First-principles data

When W₂AlB₂ (Cmmm) is calculated with DFT (r2SCAN), the ρ is 12.48 g/cc, the atomization energy per atom is 6.68 eV/atom and the total density of states (TDOS) at E_F is 0.31 per eV per atom.
When SrNb₆O₁₆ (Amm2) is calculated with TASK, the calculated E_g^dir − E_g (TASK) is 0.68 eV.